DFT results

adsorbate-free AlN(101̄0), ordered monolayer of the phosphonic acid C10H6F17O3P (R-PO(OH)2 → RPO3H* + H*, R = 1H,1H,2H,2H-perfluorodecyl, H* on a surface anion) by r²SCAN+rVV10 on rev-vdW-DF2 geometries (remark: not checked against measurements; a small difference, which magnifies errors; at one density or more, protons moved, so the layer isn't quite the equation's product) → incremental reaction energy per added molecule (2.16 → 2.59 nm⁻², negative if exothermic) -6.2 eV, incremental reaction energy per added molecule (2.59 → 3.24 nm⁻², negative if exothermic) -9.0 eV
bare (110)-oriented tantalum surface, ordered monolayer of the carboxylic acid C12H25NO2 (R-COOH → RCOO* + ½ H2, R = 11-aminoundecyl) by BEEF-vdW on rev-vdW-DF2 geometries (remark: not checked against measurements; a small difference, which magnifies errors; at one density or more, a carboxylate has bent over, and binds through its carbon too) → incremental reaction energy per added molecule (3.72 → 4.35 nm⁻², negative if exothermic) -3.0 eV, incremental reaction energy per added molecule (4.35 → 5.21 nm⁻², negative if exothermic) -2.7 eV
bare CoSi2(111), ending in a Si-Co-Si trilayer, ordered monolayer of the amine C12H27N (R-NH2 → RNH2*, R = dodecyl) by r²SCAN+rVV10 on rev-vdW-DF2 geometries (remark: not checked against measurements; a small difference, which magnifies errors; at one density or more, not every molecule is bonded to the surface) → incremental reaction energy per added molecule (3.28 → 4.10 nm⁻², negative if exothermic) -1.3 eV, incremental reaction energy per added molecule (4.10 → 5.47 nm⁻², negative if exothermic) 0.5 eV
adsorbate-free RuAl(110), ordered monolayer of the thiol C6H6S (R-SH → RS* + ½ H2, R = phenyl) by r²SCAN+rVV10 on rev-vdW-DF2 geometries (remark: not checked against measurements; r2SCAN+rVV10's magnetism here may be an artefact; a small difference, which magnifies errors; at one density or more, a ring has leant over, and binds through its carbons) → incremental reaction energy per added molecule (3.19 → 3.99 nm⁻², negative if exothermic) -1.8 eV
bare RuO2(110), ordered monolayer of the sulfonic acid C8H18O3S (R-SO3H → RSO3* + H*, R = octyl, H* on a surface anion) by r²SCAN+rVV10 on rev-vdW-DF2 geometries (remark: not checked against measurements; r2SCAN+rVV10's magnetism here may be an artefact; a small difference, which magnifies errors; at one density or more, without spin, though the layer may be magnetic) → incremental reaction energy per added molecule (2.55 → 3.40 nm⁻², negative if exothermic) -1.7 eV
bare monoclinic ZrO2(001), ordered monolayer of the amine C6H7N (R-NH2 → RNH2*, R = phenyl) by r²SCAN+rVV10 on rev-vdW-DF2 geometries (remark: not checked against measurements; the surface may rebuild to a lower form; a small difference, which magnifies errors; at one density or more, includes a rearrangement of the surface) → incremental reaction energy per added molecule (2.48 → 3.73 nm⁻², negative if exothermic) -1.5 eV
anatase-type TiO₂ with a clean exposed (101) plane, ordered monolayer of the phosphonic acid C7H9O3P (R-PO(OH)2 → RPO3H* + H*, R = benzyl, H* on a surface anion) by optB88-vdW on rev-vdW-DF2 geometries (remark: not checked against measurements; a small difference, which magnifies errors; at one density or more, protons moved, so the layer isn't quite the equation's product) → incremental reaction energy per added molecule (2.58 → 3.45 nm⁻², negative if exothermic) -2.4 eV, incremental reaction energy per added molecule (3.45 → 5.17 nm⁻², negative if exothermic) -1.3 eV
OH-terminated 4H-SiC(0001), one OH per outermost Si atom, ordered monolayer of the aminosilane C10H17NSi (O-H* + R-SiMe2(NMe2) → O-SiMe2R* + HNMe2, R = phenyl) by rev-vdW-DF2 (remark: not checked against measurements; on the hexagonally stacked one of this polytype's two terraces; a small difference, which magnifies errors) → incremental reaction energy per added molecule (2.44 → 3.05 nm⁻², negative if exothermic) 0.1 eV
bare (111)-oriented silver surface, ordered monolayer of the carboxylic acid C13H23F3O2 (R-COOH → RCOO* + ½ H2, R = 12,12,12-trifluorododecyl) by optB88-vdW on rev-vdW-DF2 geometries (remark: not checked against measurements; a small difference, which magnifies errors) → incremental reaction energy per added molecule (3.47 → 3.97 nm⁻², negative if exothermic) -1.9 eV, incremental reaction energy per added molecule (3.97 → 4.63 nm⁻², negative if exothermic) -1.7 eV
bare θ-TaN(0001), ending in Ta, ordered monolayer of the carboxylic acid C7H6O2 (R-COOH → RCOO* + ½ H2, R = phenyl) by BEEF-vdW on rev-vdW-DF2 geometries (remark: not checked against measurements; the uncoated surface has a lower, rebuilt form; a small difference, which magnifies errors; at one density or more, a carboxylate has bent over, and binds through its carbon too; at one density or more, a ring has leant over, and binds through its carbons) → incremental reaction energy per added molecule (3.36 → 3.84 nm⁻², negative if exothermic) -2.4 eV
bare (111)-oriented palladium surface, ordered monolayer of the amine C6H7N (R-NH2 → RNH2*, R = phenyl) by rev-vdW-DF2 (remark: not checked against measurements; r2SCAN+rVV10's magnetism here may be an artefact; a small difference, which magnifies errors; at one density or more, not every molecule is bonded to the surface) → incremental reaction energy per added molecule (3.81 → 4.36 nm⁻², negative if exothermic) -0.5 eV
bare tetragonal SrTiO3(001), TiO2-ended, ordered monolayer of the thiol C4H10S (R-SH → RS* + H*, R = butyl, H* on a surface anion) by r²SCAN+rVV10 on rev-vdW-DF2 geometries (remark: not checked against measurements; a small difference, which magnifies errors; at one density or more, protons moved, so the layer isn't quite the equation's product) → incremental reaction energy per added molecule (3.30 → 4.95 nm⁻², negative if exothermic) -1.4 eV
bare (111)-oriented aluminum surface, ordered monolayer of the sulfonic acid C18H38O3S (R-SO3H → RSO3* + ½ H2, R = octadecyl) by rev-vdW-DF2 (remark: not checked against measurements; a thicker slab binds a little more weakly; a small difference, which magnifies errors) → incremental reaction energy per added molecule (3.63 → 4.15 nm⁻², negative if exothermic) -3.0 eV, incremental reaction energy per added molecule (4.15 → 4.84 nm⁻², negative if exothermic) -2.7 eV
alpha-phase Al₂O₃ with a clean exposed (11̄02) plane, ordered monolayer of the amine C6H7N (R-NH2 → RNH2*, R = phenyl) by BEEF-vdW on rev-vdW-DF2 geometries (remark: not checked against measurements; a small difference, which magnifies errors) → incremental reaction energy per added molecule (2.74 → 4.11 nm⁻², negative if exothermic) -1.2 eV
bare Ti(0001), ordered monolayer of the amine C12H27N (R-NH2 → RNH2*, R = dodecyl) by r²SCAN+rVV10 on rev-vdW-DF2 geometries (remark: not checked against measurements; r2SCAN+rVV10's magnetism here may be an artefact; a small difference, which magnifies errors; at one density or more, without spin, though the layer may be magnetic) → incremental reaction energy per added molecule (3.85 → 4.49 nm⁻², negative if exothermic) -1.7 eV, incremental reaction energy per added molecule (4.49 → 5.39 nm⁻², negative if exothermic) -1.2 eV
bare (0001)-oriented ruthenium surface, ordered monolayer of the sulfonic acid C10H5F17O3S (R-SO3H → RSO3* + ½ H2, R = 1H,1H,2H,2H-perfluorodecyl) by rev-vdW-DF2 (remark: not checked against measurements; a small difference, which magnifies errors) → incremental reaction energy per added molecule (2.27 → 2.65 nm⁻², negative if exothermic) -3.5 eV, incremental reaction energy per added molecule (2.65 → 3.17 nm⁻², negative if exothermic) -2.7 eV
bare (111)-oriented nickel surface, ordered monolayer of the carboxylic acid C11H5F17O2 (R-COOH → RCOO* + ½ H2, R = 1H,1H,2H,2H-perfluorodecyl) by optB88-vdW on rev-vdW-DF2 geometries (remark: not checked against measurements; a small difference, which magnifies errors) → incremental reaction energy per added molecule (2.40 → 2.75 nm⁻², negative if exothermic) -1.1 eV, incremental reaction energy per added molecule (2.75 → 3.21 nm⁻², negative if exothermic) -3.1 eV
bare (110)-oriented copper surface, ordered monolayer of the phosphonic acid C12H27O3P (R-PO(OH)2 → RPO3H* + ½ H2, R = dodecyl) by BEEF-vdW on rev-vdW-DF2 geometries (remark: not checked against measurements; a thicker slab binds a little more weakly; a small difference, which magnifies errors) → incremental reaction energy per added molecule (3.19 → 3.72 nm⁻², negative if exothermic) -1.8 eV, incremental reaction energy per added molecule (3.72 → 4.46 nm⁻², negative if exothermic) -1.9 eV
bare (111)-oriented platinum surface, ordered monolayer of the phosphonic acid C11H26NO3P (R-PO(OH)2 → RPO3H* + ½ H2, R = 11-aminoundecyl) by optB88-vdW on rev-vdW-DF2 geometries (remark: not checked against measurements; a small difference, which magnifies errors; at one density or more, includes a rearrangement of the surface) → incremental reaction energy per added molecule (4.28 → 5.00 nm⁻², negative if exothermic) -2.7 eV
Si(111), with one OH on each top Si atom, ordered monolayer of the aminosilane C8H21NSi (O-H* + R-SiMe2(NMe2) → O-SiMe2R* + HNMe2, R = butyl) by rev-vdW-DF2 (remark: not checked against measurements; a small difference, which magnifies errors) → incremental reaction energy per added molecule (2.23 → 2.61 nm⁻², negative if exothermic) -0.9 eV, incremental reaction energy per added molecule (2.61 → 3.13 nm⁻², negative if exothermic) 1.0 eV
bare (111)-oriented rhodium surface, ordered monolayer of the thiol C12H10S (R-SH → RS* + ½ H2, R = biphenyl-4-yl) by rev-vdW-DF2 (remark: not checked against measurements; a small difference, which magnifies errors) → incremental reaction energy per added molecule (3.22 → 4.02 nm⁻², negative if exothermic) -2.3 eV, incremental reaction energy per added molecule (4.02 → 4.60 nm⁻², negative if exothermic) -1.0 eV